Simulation summary

clean rhodium (111) surface, ordered monolayer of the phosphonic acid C12H27O3P (R-PO(OH)2 → RPO3* + H2, R = dodecyl), 4.02 molecules per nm², 1 per cell / BEEF-vdW on rev-vdW-DF2 geometries (remark: this kind of calculation missed its lab check; such changes were mostly too negative) / ΔΦ: -0.85 eV
bare RuAl(110), ordered monolayer of the sulfonic acid C10H5F17O3S (R-SO3H → RSO3* + ½ H2, R = 1H,1H,2H,2H-perfluorodecyl), 2.28 molecules per nm², 2 per cell / rev-vdW-DF2 (remark: this kind of calculation missed its lab check; r2SCAN+rVV10's magnetism here may be an artefact; such changes were mostly too negative) / ΔΦ: -0.29 eV
clean silver (111) surface, ordered monolayer of the alcohol C10H5F17O (R-OH → RO* + ½ H2, R = 1H,1H,2H,2H-perfluorodecyl), 2.78 molecules per nm², 1 per cell / r²SCAN+rVV10 on rev-vdW-DF2 geometries (remark: this kind of calculation missed its lab check; such changes were mostly too negative) / ΔΦ: -0.04 eV
bare Ta(110), ordered monolayer of the thiol C11H24S (R-SH → RS* + ½ H2, R = undecyl), 4.35 molecules per nm², 1 per cell / optB88-vdW on rev-vdW-DF2 geometries (remark: this kind of calculation missed its lab check; such changes were mostly too negative; noisy by about 0.05 eV) / ΔΦ: -2.32 eV
bare Ru(0001), ordered monolayer of the thiol C6H6S (R-SH → RS* + ½ H2, R = phenyl), 3.97 molecules per nm², 2 per cell / rev-vdW-DF2 (remark: this kind of calculation missed its lab check; such changes were mostly too negative; a ring has leant over, and binds through its carbons) / ΔΦ: -1.89 eV
bare WC(0001), ending in W, ordered monolayer of the carboxylic acid C5H10O2 (R-COOH → RCOO* + ½ H2, R = butyl), 5.47 molecules per nm², 2 per cell / BEEF-vdW on rev-vdW-DF2 geometries (remark: this kind of calculation missed its lab check; such changes were mostly too negative; a carboxylate has bent over, and binds through its carbon too) / ΔΦ: -1.15 eV
clean NiAl(110), ordered monolayer of the carboxylic acid C7HF5O2 (R-COOH → RCOO* + ½ H2, R = pentafluorophenyl), 2.89 molecules per nm², 1 per cell / optB88-vdW on rev-vdW-DF2 geometries (remark: this kind of calculation missed its lab check; such changes were mostly too negative; noisy by about 0.05 eV) / ΔΦ: -0.26 eV
β-Ga$_2$O$_3$, clean (010) surface, ordered monolayer of the sulfonic acid C18H38O3S (R-SO3H → RSO3* + H*, R = octadecyl, H* on a surface anion), 1.46 molecules per nm², 1 per cell / BEEF-vdW on rev-vdW-DF2 geometries (remark: this kind of calculation missed its lab check; such changes were mostly too negative) / vacuum level shift ΔE$_{vac}$ on coating, excluding band bending: -0.68 eV
clean rhenium (0001) surface, ordered monolayer of the phosphonic acid C4H11O3P (R-PO(OH)2 → RPO3H* + ½ H2, R = butyl), 3.81 molecules per nm², 1 per cell / rev-vdW-DF2 (remark: this kind of calculation missed its lab check; such changes were mostly too negative) / ΔΦ: -2.53 eV
Si(111), with one OH on each top Si atom, ordered monolayer of the aminosilane C16H37NSi (O-H* + R-SiMe2(NMe2) → O-SiMe2R* + HNMe2, R = dodecyl), 2.23 molecules per nm², 2 per cell / BEEF-vdW on rev-vdW-DF2 geometries (remark: this kind of calculation missed its lab check; such changes were mostly too negative) / vacuum level shift ΔE$_{vac}$ on coating, excluding band bending: -0.23 eV
bare tetragonal SrTiO3(001), TiO2-ended, ordered monolayer of the carboxylic acid C7H6O2 (R-COOH → RCOO* + H*, R = phenyl, H* on a surface anion), 4.95 molecules per nm², 3 per cell / rev-vdW-DF2 (remark: this kind of calculation missed its lab check; such changes were mostly too negative) / vacuum level shift ΔE$_{vac}$ on coating, excluding band bending: -1.13 eV
clean RuO$_2$(110), ordered monolayer of the amine C12H27N (R-NH2 → RNH2*, R = dodecyl), 3.4 molecules per nm², 2 per cell / r²SCAN+rVV10 on rev-vdW-DF2 geometries (remark: this kind of calculation missed its lab check; r2SCAN+rVV10's magnetism here may be an artefact; such changes were mostly too negative; without spin, though the layer may be magnetic) / ΔΦ: -1.85 eV
clean MgO(100), ordered monolayer of the amine C10H6F17N (R-NH2 → RNH2*, R = 1H,1H,2H,2H-perfluorodecyl), 3.25 molecules per nm², 2 per cell / optB88-vdW on rev-vdW-DF2 geometries (remark: this kind of calculation missed its lab check; such changes were mostly too negative) / vacuum level shift ΔE$_{vac}$ on coating, excluding band bending: -0.82 eV
clean molybdenum (110) surface, ordered monolayer of the sulfonic acid C6H6O3S (R-SO3H → RSO3* + ½ H2, R = phenyl), 4.77 molecules per nm², 2 per cell / optB88-vdW on rev-vdW-DF2 geometries (remark: this kind of calculation missed its lab check; such changes were mostly too negative; noisy by about 0.05 eV) / ΔΦ: -2.84 eV
alpha-phase Al$_2$O$_3$ with a clean exposed (1$\bar{1}$02) plane, ordered monolayer of the amine C6H7N (R-NH2 → RNH2*, R = phenyl), 4.11 molecules per nm², 2 per cell / rev-vdW-DF2 (remark: this kind of calculation missed its lab check; such changes were mostly too negative) / vacuum level shift ΔE$_{vac}$ on coating, excluding band bending: -1.77 eV
clean iridium (111) surface, ordered monolayer of the sulfonic acid C6H6O3S (R-SO3H → RSO3* + ½ H2, R = phenyl), 5.24 molecules per nm², 2 per cell / BEEF-vdW on rev-vdW-DF2 geometries (remark: this kind of calculation missed its lab check; such changes were mostly too negative) / ΔΦ: -3.35 eV